[DFT (r2SCAN)] yttrium manganese gallium sulfide (Y3MnGaS7) (space group P63), (10-10) slab, outermost layer a half layer of Mn, subsurface S, from the bulk band edges: E_vac − E_CBM = 3.20 eV
[hybrid DFT (HSE06)] Sc2Te3 (space group C2/m), (010) surface, ending in ScTe2 over Sc2Te2, from the bulk band edges: E_vac − E_CBM = 4.39 eV
[r²SCAN+rVV10] SnO (space group Pmn21), (130) surface, ending in SnO over SnO, from the bulk band edges: E_vac − E_CBM = 3.02 eV; vs observed: SnO (P4/nmm): electron affinity = 3.8 eV (printed film about 4 nm thick, UPS)
[hybrid DFT (HSE06)] (110)-oriented Al2Ag2SeS3 surface (space group C2), outermost layer Ag, subsurface S, from the bulk band edges: E_vac − E_CBM = 3.62 eV
[r²SCAN+rVV10] Sn2Te5 (space group C2/m), (001) surface, ending in half a plane of Te over Te and Sn, from the bulk band edges: E_vac − E_CBM = 4.51 eV
[r²SCAN+rVV10] indium tin telluride (In2SnTe) (space group I-42d), (110) slab, outermost layer In, subsurface SnTe, from the bulk band edges: E_vac − E_CBM = 4.53 eV
[hybrid DFT (HSE06)] (010)-oriented SnHgAg2Te3S surface (space group Cm), outermost layer Te, subsurface Ag, from the bulk band edges: E_vac − E_CBM = 5.21 eV
[r²SCAN+rVV10] (11-20)-oriented Ga4HgSb4Te surface (space group R3m), outermost layer Ga4HgSb4Te, subsurface Ga4HgSb4Te, from the bulk band edges: E_vac − E_CBM = 4.45 eV